PBEsol on r2SCAN+rVV10 geometries gives a freestanding (0001)-oriented film of wurtzite GaN (P63mc, 7 cation layers thick) (2×2 cell of 35 Å², terminated by 3 OH⁻ (positive face) and 3 H⁺ (negative face), with 1 Ga replaced by Sc in the middle layers) (remark: not checked against measurements) a solution energy (taking up rock-salt ScN and giving off wurtzite GaN) of 1.210 eV per Sc.